First-principles data

compound  symmetry  system  functional  remark  result
MgO(100) (clean surface)  -  C atom (bonded to 2 C and F) of intact adsorbed hexafluorobutadiene, surface coverage 0.71 nm⁻²  r2SCAN+rVV10  at best metastable, as a reacted form is lower  minimum C–C bond length 1.34 angstrom; maximum bond distance r_max(C–C) 1.43 angstrom; bond length d(C-F) 1.37 angstrom; z − z(top heavy atom of the adsorbate-free surface) 3.6 angstrom
solid Fe(C5H7O3)3 (C5H7O3 has SMILES COC(=O)C=C(C)[O-])  -  hypothetical molecular crystal built by substitution into the Al analogue's structure, P-1, 2 f.u. per primitive cell  PBE0-D4//rev-vdW-DF2  the same calculation in rev-vdW-DF2 missed its lab check on differences between like compounds; melting and decomposition are ignored; this method overstates metal-organics' vapor pressures, on average over tenfold  log10 of the 25 °C saturation vapor pressure in Pa -2.7; log10 of the 100 °C saturation vapor pressure in Pa 1.8; log10 of the 150 °C saturation vapor pressure in Pa 3.8; log10 of the 200 °C saturation vapor pressure in Pa 5.4; T_subl at p_sat = 1 Torr 381 K
near-interfacial O_i defect in an a-Al2O3/a-InGaZn4O7 stack  -  within amorphous Al2O3, 4.4 Å off interface 1, attached to 3 Al in charge state q = +2, to 4 Al in charge state q = -2  TASK  one site in one model; includes a wider rearrangement of the stack; the defect moves or rebonds away from this site; not converged with the cell's size; its depth differs with its charge; the same calculation in HSE06 missed its lab check  spacing of the (q/q−1) and (q+1/q) charge transition levels, U_eff = ε(q/q−1) − ε(q+1/q), at q = +1 0.58 eV
acetylacetone (enol) adsorbed on AlN(0001), with three F for every four top Al atoms  -  non-dissociative adsorption, θ = 1.00 nm⁻²  r2SCAN+rVV10  the slab has an unscreened polarization field; a bond of the surface opens  surface preparation energy (distortion to the adsorption geometry) 1.59 eV; distortion energy of the adsorbate, E_dist,ads 1.10 eV; interaction energy between the deformed adsorbate and the deformed surface -6.74 eV; E_ads,nl (nonlocal dispersion part of the adsorption energy) -0.44 eV
(CH3)2NNH2 adsorbed on Mo(110) with a precoverage of 2.7 CH2CHCH2 nm⁻²  -  supercell area of 1.12 nm²  optB88-vdW//rev-vdW-DF2  the same calculation in rev-vdW-DF2 missed its lab check on clean surfaces  adsorption energy E_ads (negative = bound) -1.09 eV; shift in adsorption energy vs. the clean surface (positive if weaker) 0.72 eV
CH3CH2I* dissociation to CH3CHI* and H* on the Ir(111) surface at a Cp precoverage of 1.9 nm⁻²  -  supercell area of 1.61 nm²  rev-vdW-DF2  the layer has a lower arrangement that the search missed; further bonds break past the saddle  carbon-hydrogen distance in the activated complex (bond being broken) 1.27 angstrom; imaginary frequency of the transition state (magnitude, rigid slab) 329 cm⁻¹; net charge on the adsorbate at the saddle point (Bader partitioning) 0.13 e; ΔZPE‡ (forward) -0.10 eV
hexagonal La2O3  P-3m1  Ta migration by the interstitial mechanism, path: the lowest for long-range travel within one plane, charge +2  GGA-PBEsol  a rival form or path lies close; the supercell may bias an open shell's anisotropy; not checked against measurements  rate of change of the diffusion barrier with equibiaxial tensile strain in the (001) plane -63 meV/%; lowest (signed) strain coefficient of the migration energy among orientations, under uniaxial tension along [100] -38 meV/%; (∂Em/∂ε)_max over orientations, uniaxial stress along [100], tension positive 17 meV/%
alpha-Al2O3  R-3c, #167  substitutional La on the Al site neighboring substitutional Ca on the Al site, lowest formation energy configuration for each q  HSE06 hybrid DFT  not checked against measurements  lowest eigenvalue of the elastic dipole tensor in charge state -1, with the Fermi level at the VBM (positive for lattice expansion) 24.9 eV; intermediate principal component of the defect elastic dipole in charge state -1, Fermi energy at the valence-band maximum, positive for a defect that expands the host 58.0 eV; largest principal value of the elastic dipole tensor in charge state -1 with the Fermi level at the VBM (positive for lattice expansion) 61.3 eV
α-cristobalite SiO2(101) slab with 4.9 single Si–OH groups per square nanometer of surface  -  reaction O-InEt2* + H2O → O-InEt(OH)* + C2H6 (co-reactant's ligand exchange; following O-H* + InEt3 → O-InEt2* + C2H6; the grafted In is bonded to one O and one OH of the surface), cell area 1.63 nm²  transition-state theory on HSE06-D3(BJ)//r2SCAN+rVV10  r2SCAN+rVV10 missed its lab check on barriers  base-10 logarithm of the forward reaction rate constant (s⁻¹) from the adsorbed complex at 300 °C 2.9; base-10 logarithm of the forward reaction rate constant (s⁻¹) from the adsorbed complex at 400 °C 4.2
clean (001) surface of monoclinic ZrO2  -  ordered monolayer of the phosphonic acid C10H6F17O3P (R-PO(OH)2 → RPO3H* + H*, R = 1H,1H,2H,2H-perfluorodecyl, H* on a surface anion), 2.48 × 10¹⁴ molecules/cm², 2 per cell  BEEF-vdW on rev-vdW-DF2 geometries  not checked against measurements; the surface may rebuild to a lower form; protons moved, so the layer isn't quite the equation's product; includes a rearrangement of the surface  reaction energy per molecule relative to the uncoated surface and gas-phase molecules (negative = favorable) -3.51 eV
4H-SiC  -  substitutional P on the Si site neighboring substitutional Ga on the Si site, 4H polytype, charge 0, on the Si site with 4 C at 1.89 to 1.90 Å and the Si site with 4 C at 1.88 to 1.89 Å, atom: C with 1 P at 1.78 Å, 2 Si at 1.88 Å and 1 Ga at 2.03 Å, 1.8 Å from the defect  PBEsol ΔSCF on r2SCAN geometries  such values missed their lab check  C 1s BE shift referenced to the same crystallographic site in the pristine host 0.24 eV; C 1s binding energy minus its site-averaged value in the defect-free lattice 0.27 eV
the gas-phase oxidative addition CoH(PF3)3 + CH4 → CoH2(CH3)(PF3)3  -  -  transition-state theory with Eckart tunneling on PW6B95-D3(BJ)//ωB97X-D3(BJ)  the same calculation in ωB97M-V missed its lab check on rates; may be far slower at low pressure  log₁₀ of the second-order rate constant (cm³ molecule⁻¹ s⁻¹) in the infinite-pressure limit at 100 °C -21.3; log₁₀ of the second-order rate constant (cm³ molecule⁻¹ s⁻¹) in the infinite-pressure limit at 200 °C -19.6; log₁₀ of the second-order rate constant (cm³ molecule⁻¹ s⁻¹) in the infinite-pressure limit at 300 °C -18.5; log₁₀ of the second-order rate constant (cm³ molecule⁻¹ s⁻¹) in the infinite-pressure limit at 400 °C -17.6
diamond-cubic Ge  Fd-3m, #227  interstitial O atom neighboring N at a substitutional site, N↑ − N↓ equivalent to 0 μB at q = +1 and 1 μB at q = 0  DD-r2SCAN  such values missed their lab check  structural relaxation energy of the q = +1 state from the atomic positions of the q = 0 state 0.34 eV; dimensionless Huang–Rhys coupling constant S for the defect relaxing in charge state +1 from its charge 0 geometry 18; effective phonon energy ħΩ in charge state +1, along the +1/0 configuration coordinate 19 meV; structural relaxation energy of the q = 0 state from the atomic positions of the q = +1 state 0.20 eV; dimensionless Huang–Rhys coupling constant S for the defect relaxing in charge state 0 from its charge +1 geometry 18; effective phonon energy ħΩ in charge state 0, along the +1/0 configuration coordinate 11 meV
amorphous InGaZnO4 of low density (5.24 g/cm³)  -  O atom (neighbours Ga at 1.84 Å (which has 4 O), Zn at 2.05 Å (5 O), In at 2.07 Å (3 O); 3.35 Å from the defect) at an O vacancy with one H 2.5 Å away (charge 0; as H on metal; the missing O was bonded to 1 In, 1 Ga and 1 Zn; the metals nearest to the vacant site are In at 2.0 Å, Zn at 2.2 Å, In at 2.6 Å, Ga at 3.1 Å and Zn at 3.1 Å)  HSE06 on r2SCAN geometries  not checked against measurements; a learned potential made the glass; this form is never the stable one in HSE06  contact hyperfine parameter for O-17 -36.6 MHz; smallest-magnitude principal value of the ¹⁷O hyperfine tensor -27.5 MHz; intermediate-magnitude principal component of the oxygen-17 hyperfine interaction -27.8 MHz; largest-magnitude principal value of the ¹⁷O hyperfine tensor -54.4 MHz
Ni3Si  Pm-3m, #221  neutral Ni vacancy, chemical-potential range limited by precipitation of the pure elements or by vacancies forming spontaneously, without other compounds as competing phases  RPBE on r2SCAN geometries  not checked against measurements  defect formation energy (Ni-rich) 1.43 eV; defect formation energy (Si-rich) 0.86 eV
short-circuited Rh/o-Hf0.5Zr0.5O2/Rh heterostructure (polar Pca2_1 phase, all layers (111)-oriented)  -  6 cation planes thick, ordered alloy, fcc Rh strained to fit the film, abrupt single-domain model, polarization counted from cubic fluorite, with 1/2 O removed for each outermost cation at its top interface, at the top electrode  LDA on r2SCAN+rVV10 geometries  the same calculation in r2SCAN+rVV10 missed its lab check; includes any change in the interface's bonding  change in electron Schottky barrier height on polarization reversal (P away from minus toward the electrode) -0.08 eV
Ta2C  P-3m1, #164  substitutional Cd on the C site  RPBE on r2SCAN geometries  not checked against measurements  defect formation energy of dissolved Cd, carbon chemical potential from diamond, Cd from its bulk 9.48 eV
gaseous BCl2(OiPr)  -  name: dichloro(isopropoxy)borane  G0W0@ωB97X-D3(BJ)//ωB97X-D3(BJ)  -  BE of occupied level 13 (levels counted from the highest, degeneracies grouped) 16.3 eV; BE of occupied level 14 (levels counted from the highest, degeneracies grouped) 16.4 eV; BE of occupied level 15 (levels counted from the highest, degeneracies grouped) 18.4 eV
zinc-blende GaAs  -  interstitial Fe atom, charge +1, spin 3/2, about C3v symmetry, nucleus: As with 4 Ga at 2.39 to 2.46 Å, 5.01 Å from the atom with the most spin  PBEsol on HSE06 geometries  -  eQV_zz/h at the ⁷⁵As nucleus 38.6 MHz; Voronoi spin population of the atom 0.015 electrons
a-InGaZnO (In:Ga:Zn = 4:1:1)  -  O atom (neighbours Zn at 1.95 Å (which has 4 O), Zn at 1.99 Å (4 O), In at 2.07 Å (5 O), In at 2.20 Å (6 O)), defect-free, melt-quenched sample 6  r2SCAN meta-GGA  not checked against measurements; a learned potential made the glass  initial-state contribution to the O 1s binding energy shift from the average over O atoms in the defect-free film 0.19 eV
β-Si3N4(0001) (clean, reconstructed surface)  -  one impact of a neutral 25 eV Br atom, 0 K slab, normal-incidence trajectory whose line lies 1.78 Å from N 0.8 Å under the top and 0.46 Å from Si 1.9 Å under the top  PBEsol on r2SCAN geometries  not checked against measurements; a longer run might end differently; one trajectory, not a mean  lasting ΔE: relaxed slab with Br and whatever it lost, at rest, minus pristine slab and free Br -1.75 eV
GaAs (F-43m) with Sn on 3.12% of the As sites (6.9×10²⁰ cm⁻³)  -  periodic array of neutral dopants, at the undoped r2SCAN lattice, no spin-orbit coupling  HSE06 on r2SCAN geometries  this method missed its lab check; the mass is rough, as the band is strongly mixed  m*h,opt 0.396 m_e; Drude plasma frequency 1.55 eV
interstitial O near the interface of orthorhombic Hf0.5Zr0.5O2(100) on amorphous SiO2  -  0.8 Å into the amorphous SiO2 from interface 2, bonded to 1 O + 1 Si at charge +2, bonded to 1 Hf + 2 Si at charge -2  TASK  one site in one model; includes a wider rearrangement of the stack; its rebonding leaves an atom further out short of a bond; the same calculation in HSE06 missed its lab check  spacing of the (q/q−1) and (q+1/q) charge transition levels, U_eff = ε(q/q−1) − ε(q+1/q), at q = +1 0.60 eV
bixbyite In2O3  -  substitutional N on the O site neighboring substitutional Mo on the In site, charge +2, C1 symmetry, local vibrational mode: the 2nd highest of 4 found about its light atoms, mostly of atoms other than the defect's N  r2SCAN meta-GGA  its lab check passed, but had no case like this  ¹⁶O → ¹⁸O isotope shift of the harmonic frequency for an O atom 2.64 Å from the defect N atom -12.1 cm⁻¹
(100)-oriented Si0.5Ge0.5 with a 2×1 surface whose dimer atoms each carry one Cl  -  etch step (*Ge)SiCl3 + *Ge-Cl → *Ge + *Ge + SiCl4(g) (SiCl4 leaving, with a neighbour's Cl; once the site has reacted with 2 Cl2), at the Si that starts bonded to Cl at 2.07, Cl at 2.07, Cl at 2.08, Cl at 2.68 and Ge at 2.55 Å, whose 2.55 Å bond breaks, 1.22 nm² cell  transition-state theory on rev-vdW-DF2//r2SCAN+rVV10  r2SCAN+rVV10 missed its lab check on barriers; includes the strain of a crowded layer; one random arrangement of the alloy  lg(k/s⁻¹) for surmounting the energy barrier at 25 °C 9.8; lg(k/s⁻¹) for surmounting the energy barrier at 250 °C 11.1; lg(k/s⁻¹) for surmounting the energy barrier at 600 °C 11.8
Ruddlesden-Popper-type Sr5Ti4O13 with 2 La and 2 Sc substituting for Sr and Ti, respectively, per 2 formula units  -  lowest-energy ordering found, stress-free, P-1 symmetry, axes from the undistorted Ruddlesden-Popper structure (a ≤ b), single-domain clamped crystal at 0 K  GGA-PBEsol  the same calculation in r2SCAN+rVV10 missed its lab check  effective k value along a over ±1 MV/cm 109; dielectric polarisation induced along a by a 1 MV cm⁻¹ field 9.54 μC/cm²; energy storage density at 1 MV/cm along the a axis 4.03 J/cm³
a C dangling bond (backed by three Si) with added S near the interface of SiO2 on the polar faces of 4H-SiC  -  0.9 Å into the 4H-SiC from interface 2, the C face, (000-1), of 4H-SiC against SiO2  r2SCAN meta-GGA  one site in one model; the site was built around H, so may be tight; a lower structure may be missing; its depth differs with its charge; not checked against measurements  binding energy of S relative to a free S atom (positive if bound), charge state 0 before and after binding 2.54 eV; S binding energy EB w.r.t. the free atom in the p-type limit (EF at the VBM of 4H-SiC, positive means bound) 2.84 eV; binding energy relative to an isolated S atom with the Fermi level at midgap of 4H-SiC (positive = bound) 2.54 eV
reaction 4 Cu(s) + Cu(hfac)2(g) → 5 CuF2(s) + 8 C(s) + 2 CO2(g) + 2 HF(g)  -  hfac: hexafluoroacetylacetonate  r2SCAN+rVV10//rev-vdW-DF2  this method missed its lab check, putting depositions too far uphill  electronic energy change of the reaction, ΔE -7.94 eV; free energy of reaction, ΔGr, at 200 °C and a partial pressure of 1 bar for each gas -9.89 eV; free energy of reaction, ΔGr, at 300 °C and a partial pressure of 1 bar for each gas -10.25 eV; free energy of reaction, ΔGr, at 400 °C and a partial pressure of 1 bar for each gas -10.61 eV
a-InGaZnO (In:Ga:Zn = 10:1:1)  -  In atom (neighbours O at 2.09, 2.11, 2.19, 2.25, 2.26 and 2.37 Å; nearest metal Zn at 3.05 Å; 3.0 Å from the defect) at interstitial H (charge +1; as a hydroxyl; nearest metals Zn at 2.5 Å, In at 2.8 Å, In at 2.9 Å, In at 2.9 Å and In at 3.0 Å)  r2SCAN meta-GGA  such values missed their lab check, which had only other elements; a learned potential made the glass  ¹¹⁵In quadrupole coupling C_Q (eQV_zz/h) -158 MHz; EFG asymmetry parameter η 0.52
a-InGaZnO (In:Ga:Zn = 2:1:3)  -  Zn atom (with a share of the trapped electrons; neighbours O at 1.89, 1.94 and 2.10 Å; nearest metal Zn at 2.44 Å; 2.51 Å from the defect) at interstitial H (charge -1; as a hydroxyl; nearest metals Zn at 2.5 Å, Ga at 2.7 Å, Zn at 2.7 Å, In at 2.9 Å and In at 2.9 Å)  HSE06 ΔSCF on r2SCAN geometries  not checked against measurements; a learned potential made the glass; it may ionize in a larger cell; metals trap two of the electrons, and in HSE06 such forms are almost never as stable as charge +1; includes a lasting rearrangement of the glass; without the cell's charged background, about 0.2 eV higher per unit of positive charge  core-electron binding energy shift ΔCEBE of Zn 2p from the Zn mean in the defect-free film -0.16 eV
Sr-Nb co-doped m-ZrO2 (P21/c), 3.12 cat% Sr and 6.25 cat% Nb  -  stress-free, Zr29Nb2SrO64 SQS supercell, one configuration  HSE06 on r2SCAN+rVV10 geometries  not checked against measurements  calculated electronic band gap (counting any defect levels) 4.63 eV
monoclinic HfO2  P21/c  C on O's site next to La on Hf's site, charge -2, spin 1/2, on the O site with 4 Hf at a mean 2.20 Å, about C1 symmetry, nucleus: Hf with 6 O at 2.09 to 2.26 Å and 1 C at 2.20 Å, 2.2 Å from the atom with the most spin  r2SCAN on HSE06 geometries  the isotropic part lacks core polarization  Hf-177 isotropic HFCC -27.4 MHz; ¹⁷⁷Hf anisotropic hyperfine parameter b (A∥ = a + 2b) 0.85 MHz